Simulation summary

Y2Sc2ZrP3 in P2_1/c, No. 14 / r2SCAN+rVV10 / calculated VBM–CBM gap 0.0 eV